Simulation summary

compound	space group	case	experiment	theory	result
RuMo4	I4/mmm	-	-	DFT-LDA	mean density of states in a window of roughly ±0.2 eV centred on E_F 0.876 states/eV per atom
NbWS₂Se₂	P3m1, trigonal	under biaxial strain of -1.6% in the (0001) plane	-	GFN1-xTB (tight binding)	mean density of states in a window of roughly ±0.2 eV centred on E_F 0.749 states/eV per atom; strain-induced change in total energy 4.702 meV atom⁻¹; mean in-plane stress (negative in compression) -2.754 GPa
GeSn₅	P3m1, trigonal	-	-	LAK	mean density of states in a window of roughly ±0.2 eV centred on E_F 0.038 states/eV per atom
Fe2PCl	P4mm	-1% uniaxial strain along [110]	-	r2SCAN+rVV10	mean density of states in a window of roughly ±0.2 eV centred on E_F 0.508 states/eV per atom; Fermi velocity averaged over the Fermi surface 3.231 10⁵ m/s; spin polarization around the Fermi energy 7.20 %; max. atomic spin moment m_s 2.571 μ_B
Ni₃Cu₃Al₂	Pmm2, orthorhombic	-	-	DFT (PBEsol)	mean density of states in a window of roughly ±0.2 eV centred on E_F 0.485 states/eV per atom
LiWO₂	R-3m, rhombohedral	-	-	r2SCAN meta-GGA	mean density of states in a window of roughly ±0.2 eV centred on E_F 0.208 states/eV per atom; Fermi velocity averaged over the Fermi surface 7.711 10⁵ m/s
WMoP₃Bi	Cm, monoclinic	-	-	BLYP	mean density of states in a window of roughly ±0.2 eV centred on E_F 0.238 states/eV per atom
Au	Fm-3m	-	shear modulus = 27 GPa (polycrystal, pure, annealed), Young's modulus = 78 GPa (isotropic), C11 = 192.44 GPa (single crystal, 296.5 K), C12 = 157 GPa (fcc, single crystal, 298 K)	WC	mean density of states in a window of roughly ±0.2 eV centred on E_F 0.285 states/eV per atom; Fermi velocity averaged over the Fermi surface 13.38 10⁵ m/s; Voigt–Reuss–Hill shear modulus 23.31 GPa; polycrystalline Young's modulus (Hill) 66.94 GPa; c11 190.3 GPa; c12 164.4 GPa